When planar-constrained hexagonal h-GaN with 33.3% of the cations replaced by Zn and 16.7% by Ta (fully relaxed, single Ga24Zn16Ta8N48 SQS) is calculated with HSE06 on r2SCAN+rVV10 geometries (remark: not checked against measurements), the valence band top measured from that of the wurtzite phase, using anion alignment is -0.72 eV and the conduction-band offset relative to the wurtzite phase, aligned at the anions is -0.09 eV.

When a C atom (in CH3O2S; bonded to 3 H and S) of reacted MeSO3H (split into CH3O2S (on Ru) and OH (on Ru)) on bare Ru(0001) (coverage 0.99 per nm²) is calculated with r2SCAN ΔSCF on r2SCAN+rVV10 geometries (remark: not checked against measurements; other products may be lower), the core-level C 1s binding-energy shift (relative to C bonded to 3 H and S in gaseous MeSO3H, after adding the adsorbate-free surface's work function) is -1.90 eV, the initial-state part of the C 1s shift (relative to C bonded to 3 H and S in gaseous MeSO3H, after adding the adsorbate-free surface's work function) is 0.52 eV and the final-state (screening) part of the C 1s shift (relative to C bonded to 3 H and S in gaseous MeSO3H, after adding the adsorbate-free surface's work function) is -2.42 eV.

When an F atom (bonded to Ta; F-Ta 1.88 Å) of intact adsorbed TaF5 on bare RuAl (110) substrate (surface coverage 1.00 nm⁻²) is calculated with r2SCAN ΔSCF on r2SCAN+rVV10 geometries (remark: not checked against measurements), the initial-state part of the F 1s shift (relative to F bonded to Ta in gaseous TaF5, 1.84 Å from its heavy neighbour, after adding the adsorbate-free surface's work function) is -2.15 eV.

We ran PBE0-D3(BJ)//ωB97X-D3(BJ) on the gas-phase EI fragmentation pathway Rh(CO)(NO) + e⁻ → [Rh(CO)]⁺ + NO + 2e⁻ (remark: not checked against measurements) and found that its thermochemical onset at 0 K is 10.09 eV.